When monoclinic P21/c HfO2 with 3.12% Ca substitution on the cation sublattice and, on the O sublattice, 1.56% charge-compensating plus 1.56% uncompensated vacancies (stress-free, one quasi-random Hf31CaO62 cell) is calculated with r²SCAN+rVV10, the average Born effective charge of Ca is 2.64 e, the average Born effective charge of Hf is 5.05 e and the average Born effective charge of O is -2.57 e.